Computed values

With r2SCAN, we obtain for Rh$_2$ThAs (10$\bar{1}$) [P2$_1$/c] (remark: on (10−1), next to Rh) an energy barrier for dissociating gaseous CH$_4$ on the surface (r²SCAN) of 0.56 eV, a kinetic barrier to dissociation of surface-bound CH$_4$ with the r2SCAN meta-GGA of 0.80 eV and an energy of the CH$_4$ dissociation transition state with the r2SCAN functional of 0.56 eV.
With r2SCAN, we obtain for the (111) surface of CeCu4Cd [F-43m] (remark: on the Cu side of (111), C next to Ce, H to Ce and Cu) an energy barrier for dissociating gaseous CH$_4$ on the surface (r²SCAN) of 0.69 eV, a kinetic barrier to dissociation of surface-bound CH$_4$ with the r2SCAN meta-GGA of 1.01 eV, an energy of the CH$_4$ dissociation transition state with the r2SCAN functional of 0.69 eV and a r2SCAN dissociative adsorption energy of CH$_4$ (adjacent fragments) of 0.12 eV.
Calculations on Bi$_8$Rh$_5$ (100) [P$\bar{1}$] with r2SCAN (remark: on (100), next to Rh) yield an energy barrier for dissociating gaseous CH$_4$ on the surface (r²SCAN) of 0.33 eV, a kinetic barrier to dissociation of surface-bound CH$_4$ with the r2SCAN meta-GGA of 0.67 eV, an energy of the CH$_4$ dissociation transition state with the r2SCAN functional of 0.33 eV and a r2SCAN dissociative adsorption energy of CH$_4$ (adjacent fragments) of 0.15 eV.
Calculations on the (110) surface of Ba2ZnN2 [I4/mmm] with r2SCAN (remark: on (110), C next to Ba, H to Ba and N) yield an energy barrier for dissociating gaseous CH$_4$ on the surface (r²SCAN) of 0.66 eV, a kinetic barrier to dissociation of surface-bound CH$_4$ with the r2SCAN meta-GGA of 0.81 eV and an energy of the CH$_4$ dissociation transition state with the r2SCAN functional of 0.66 eV.
With r2SCAN, we obtain for the (10-10) surface of ZnGa6ON6 [P63] (remark: on the first side of (10−10), C nearest to Ga, H to N) an energy barrier for dissociating gaseous CH$_4$ on the surface (r²SCAN) of 0.70 eV, a kinetic barrier to dissociation of surface-bound CH$_4$ with the r2SCAN meta-GGA of 0.88 eV and an energy of the CH$_4$ dissociation transition state with the r2SCAN functional of 0.70 eV.
With r2SCAN, we obtain for ZnLa$_2$O$_2$ (001) [I4/mmm] (remark: on the La side of (001), next to La) an energy barrier for dissociating gaseous CH$_4$ on the surface (r²SCAN) of 0.80 eV, a r2SCAN dissociative adsorption energy of CH$_4$ (adjacent fragments) of -0.88 eV and an energy of the CH$_4$ dissociation transition state with the r2SCAN functional of 0.80 eV.
With r2SCAN, we obtain for Sn$_3$Sc$_2$Y$_3$ (0001) [P6$_3$/mcm] (remark: on (0001), next to Sc) an energy barrier for dissociating gaseous CH$_4$ on the surface (r²SCAN) of 0.65 eV, a kinetic barrier to dissociation of surface-bound CH$_4$ with the r2SCAN meta-GGA of 0.98 eV and an energy of the CH$_4$ dissociation transition state with the r2SCAN functional of 0.65 eV.
Calculations on In$_{32}$PtSb$_{31}$ (511) [Cm] with r2SCAN (remark: on the PtIn16Sb15 side of (511), next to Pt) yield an energy barrier for dissociating gaseous CH$_4$ on the surface (r²SCAN) of 0.51 eV, a kinetic barrier to dissociation of surface-bound CH$_4$ with the r2SCAN meta-GGA of 0.68 eV, an energy of the CH$_4$ dissociation transition state with the r2SCAN functional of 0.51 eV and a r2SCAN dissociative adsorption energy of CH$_4$ (adjacent fragments) of 0.00 eV.
With r2SCAN, we obtain for TiSi$_{15}$C$_{16}$ (10$\bar{1}$0) [P3m1] (remark: on the TiSi3C4 side of (10−10), C next to Ti, H to C and Ti) an energy barrier for dissociating gaseous CH$_4$ on the surface (r²SCAN) of 0.14 eV, a kinetic barrier to dissociation of surface-bound CH$_4$ with the r2SCAN meta-GGA of 0.62 eV and an energy of the CH$_4$ dissociation transition state with the r2SCAN functional of 0.14 eV.
With r2SCAN, we obtain for GaRh$_2$As (101) [Pmn2$_1$] (remark: on the As side of (101), next to Rh) an energy barrier for dissociating gaseous CH$_4$ on the surface (r²SCAN) of 1 eV, an energy of the CH$_4$ dissociation transition state with the r2SCAN functional of 1.00 eV and a r2SCAN dissociative adsorption energy of CH$_4$ (adjacent fragments) of 0.89 eV.
Calculations on ThInCa$_2$Te$_4$ (100) [I4/mmm] with r2SCAN (remark: on (100), next to Th) yield an energy barrier for dissociating gaseous CH$_4$ on the surface (r²SCAN) of 1.02 eV, a kinetic barrier to dissociation of surface-bound CH$_4$ with the r2SCAN meta-GGA of 1.22 eV and an energy of the CH$_4$ dissociation transition state with the r2SCAN functional of 1.02 eV.
With r2SCAN, we obtain for Al$_2$MgSiN$_4$ (110) [Pmn2$_1$] (remark: on (110), C nearest to Al, H to N) an energy barrier for dissociating gaseous CH$_4$ on the surface (r²SCAN) of 0.43 eV, a kinetic barrier to dissociation of surface-bound CH$_4$ with the r2SCAN meta-GGA of 0.65 eV and an energy of the CH$_4$ dissociation transition state with the r2SCAN functional of 0.43 eV.
Calculations on the (112) surface of ThNiRhAl2 [P4/nmm] with r2SCAN (remark: on (112), C next to Th, H to Rh and Th) yield an energy barrier for dissociating gaseous CH$_4$ on the surface (r²SCAN) of 0.69 eV, a kinetic barrier to dissociation of surface-bound CH$_4$ with the r2SCAN meta-GGA of 0.95 eV, an energy of the CH$_4$ dissociation transition state with the r2SCAN functional of 0.69 eV and a r2SCAN dissociative adsorption energy of CH$_4$ (adjacent fragments) of -0.10 eV.
Calculations on In$_6$Pd$_4$IrLi$_5$ (331) [F$\bar{4}$3m] with r2SCAN (remark: on the Li3In side of (331), C next to Ir and Li, H to Ir) yield an energy barrier for dissociating gaseous CH$_4$ on the surface (r²SCAN) of 0.68 eV, a kinetic barrier to dissociation of surface-bound CH$_4$ with the r2SCAN meta-GGA of 0.90 eV, an energy of the CH$_4$ dissociation transition state with the r2SCAN functional of 0.68 eV and a r2SCAN dissociative adsorption energy of CH$_4$ (adjacent fragments) of -0.20 eV.
Calculations on TiSr$_4$O$_6$ (11$\bar{2}$0) [R$\bar{3}$c] with r2SCAN (remark: on (11−20), C next to Sr, H to O and Sr) yield an energy barrier for dissociating gaseous CH$_4$ on the surface (r²SCAN) of 0.60 eV, a kinetic barrier to dissociation of surface-bound CH$_4$ with the r2SCAN meta-GGA of 0.78 eV and an energy of the CH$_4$ dissociation transition state with the r2SCAN functional of 0.60 eV.